Q: What does PBEsol on HSE06 geometries give for the complex formed by a Mg dopant on a Hf site and a S dopant on an O site in baddeleyite-type HfO2 (charge -1, spin 1/2, on the O site with 3 Hf at a mean 2.08 Å, about C1 symmetry, nucleus: Hf with 7 O at 2.05 to 2.27 Å and 1 S at 2.88 Å, 2.88 Å from the atom with the most spin) (remark: this charge is never the stable one)?
A: The ∫(ρ↑ − ρ↓) dV over the atom's Voronoi cell is -0.006 electrons.

Q: What does DD-PBE0 on HSE06 geometries give for the complex formed by a B dopant on a Si site and a Ga dopant on a Si site in 4H-SiC (4H polytype, charge -1, spin 1/2, on the hexagonal site of Si and the hexagonal site of Si, about C1 symmetry, nucleus: Si with 4 C at 1.89 to 1.90 Å, 1.89 Å from the atom with the most spin)?
A: The ∫(ρ↑ − ρ↓) dV over the atom's Voronoi cell is 0.008 electrons.

Task: estimate the DD-PBE0 on HSE06 geometries result for the complex formed by a substitutional N atom and a substitutional Se atom in diamond cubic Si (charge 0, spin 1/2, about C3v symmetry, nucleus: Se with 3 Si at 2.42 to 2.43 Å, part of the defect, 2.42 Å from the atom with the most spin) (remark: the cell is far too small for this state; sensitive to the k-mesh).
Answer: ∫(ρ↑ − ρ↓) dV over the atom's Voronoi cell 0.027 electrons